| Compound | Case | Method | Remark | Result |
|---|---|---|---|---|
| clean m-HfO₂(001) | O atom (bonded to C, and to 2 Hf of the surface) of intact adsorbed CO2, coverage 0.95 per nm² | r2SCAN ΔSCF on r2SCAN+rVV10 geometries | its lab check passed, but had no case like this; the surface is metastable, as it has a lower form | O 1s core-level binding energy (CLBE, from the surface's pre-adsorption vacuum level, aligned to one measured peak) 538.47 eV; O 1s BE shift from the substrate signal 2.42 eV; O 1s initial-state shift vs. the substrate line 1.45 eV; relaxation contribution to the O 1s chemical shift with respect to the substrate peak 0.97 eV |
| α-cristobalite SiO2(101) with 4.9 single silanols per nm² | surface O atom (bonded to Si, and to Mo of the adsorbate; 0.4 Å below the adsorbate-free surface's top heavy atom) beside the adsorbed product of the step O-Mo(NtBu)2(NMe2)* + H2S → O-Mo(NtBu)2(SH)* + HNMe2 (earlier: Mo(NtBu)2(NMe2)2 binds at O-H and loses NMe2 as HNMe2), coverage 0.61 per nm² | PBEsol ΔSCF on r2SCAN+rVV10 geometries | its lab check passed, but had no case like this; the product may have lower forms | O 1s core-level binding energy (CLBE, from the surface's pre-adsorption vacuum level, aligned to one measured peak) 536.81 eV; O 1s BE shift from the substrate signal -1.14 eV |
| clean m-ZrO₂(1̄11) | surface O atom (bonded to 2 Zr, and to Ta of the adsorbate; 0.1 Å above the adsorbate-free surface's top heavy atom) beside reacted Ta(NtBu)(NEt2)3 (split into C12H29N3Ta (on O and Zr) and C4H10N (on Zr)), coverage 0.56 per nm² | r2SCAN ΔSCF on r2SCAN+rVV10 geometries | its lab check passed, but had no case like this; other products may be lower | O 1s core-level binding energy (CLBE, from the surface's pre-adsorption vacuum level, aligned to one measured peak) 536.00 eV; O 1s BE shift from the substrate signal 0.85 eV; O 1s initial-state shift vs. the substrate line 0.73 eV; relaxation contribution to the O 1s chemical shift with respect to the substrate peak 0.12 eV |